r²SCAN gives Ta₄NbMo [Amm2] an average distance from Ta to its 8 nearest neighbors of 2.849 Å.
r²SCAN gives ZrTaNb9 [Cm] an average distance from Ta to its 8 nearest neighbors of 2.902 Å and an average distance from Zr to its 8 nearest neighbors of 2.931 Å.
r²SCAN predicts that TaTiW₄Re₈ [Amm2] has an average distance from Ta to its 8 nearest neighbors of 2.734 Å.
r²SCAN predicts that Ta₂Nb₃Pt [Cmmm] has an average distance from Ta to its 8 nearest neighbors of 2.830 Å.
r²SCAN predicts that TaV₄Ni [Cmmm] has an average distance from Ta to its 8 nearest neighbors of 2.628 Å.